Calculations on a neutral Zn-on-Al antisite (ZnAl) (site 3 of 3) in Ca2PdZn3Al4 (P-4m2) (30-atom host supercell) with GGA-PBEsol (remark: doubtful) yield a density of states within about 0.4 eV of the Fermi energy of 0.451 states/eV per atom. With rev-vdW-DF2, we obtain for a neutral vacancy on the Si sublattice (VSi) in Ti5Si (R32) (24-atom host supercell) a density of states within about 0.4 eV of the Fermi energy of 1.180 states/eV per atom. Calculations on TiAuAl2 (P4/mmm) with MS2 yield a density of states within about 0.4 eV of the Fermi energy of 0.458 states/eV per atom. Calculations on the TiPo(11-20) surface (P63/mmc) (9.3 Å thick film) with r²SCAN+D3(BJ)+SOC yield a density of states within about 0.4 eV of the Fermi energy of 1.155 states/eV per atom. With GGA-PBEsol, we obtain for a substitutional Mn impurity at the Fe site (MnFe) in WFePd6 (P4/mmm) (1 of 4 replaced) a density of states within about 0.4 eV of the Fermi energy of 0.823 states/eV per atom, a spin polarization near the Fermi level of -39.00 %, a total spin moment per cell of 17.6 μB and a maximum spin magnetic moment on a single atom of 4.150 μB. With GGA-PBEsol, we obtain for Y2Co12P7 (P-6) a density of states within about 0.4 eV of the Fermi energy of 0.701 states/eV per atom, a spin polarization near the Fermi level of -7.56 % and a maximum spin magnetic moment on a single atom of 0.703 μB. Calculations on a neutral Mg self-interstitial (Mg_i) in MgNiSi (P4/nmm) (48-atom host supercell) with r²SCAN+rVV10 (remark: doubtful: a label or description may not fit the structure that was computed) yield a density of states within about 0.4 eV of the Fermi energy of 0.466 states/eV per atom. Calculations on ScZnSn (Pnma) with r²SCAN yield a density of states within about 0.4 eV of the Fermi energy of 0.496 states/eV per atom. With HSE, we obtain for a substitutional Cd impurity at the Ag site (CdAg) in Sr4PtAg (P4/mmm) (1 of 4 replaced) a density of states within about 0.4 eV of the Fermi energy of 0.577 states/eV per atom. Calculations on Be substituting for Cu in L10 AuCu (P4/mmm) (1 in 16) with vdW-DF3-opt1 yield a density of states within about 0.4 eV of the Fermi energy of 0.295 states/eV per atom. With r²SCAN, we obtain for a neutral vacancy on the Cu sublattice (VCu) in La2Au3Cu (Pmm2) (24-atom host supercell) a density of states within about 0.4 eV of the Fermi energy of 0.684 states/eV per atom. Calculations on a neutral vacancy on the C sublattice (VC) (next to 6 Ti) in Ta2Ti3C5 (R-3m) (40-atom host supercell) with HSE yield a density of states within about 0.4 eV of the Fermi energy of 0.216 states/eV per atom. With DFT-LDA, we obtain for a substitutional Mn impurity at the Cr site (MnCr) (site 2 of 2) in CrTiTaC3 (Cm) (1 of 4 replaced) (remark: doubtful: the cells may differ in a second way, such as a distortion that only some of them made, so their differences needn't come from the stated change) a density of states within about 0.4 eV of the Fermi energy of 0.329 states/eV per atom, a spin polarization near the Fermi level of 4.45 %, a total spin moment per cell of 3.085 μB and a maximum spin magnetic moment on a single atom of 2.008 μB. With mTASK, we obtain for a substitutional W impurity at the Nb site (WNb) in NbMo7 (P4/mmm) (1 of 4 replaced) a density of states within about 0.4 eV of the Fermi energy of 0.481 states/eV per atom. Calculations on Ti8Si4CdSb11 (Imm2) with r²SCAN+SOC yield a density of states within about 0.4 eV of the Fermi energy of 0.436 states/eV per atom. Calculations on TaW7 (P-4m2) with AM05 yield a density of states within about 0.4 eV of the Fermi energy of 0.510 states/eV per atom.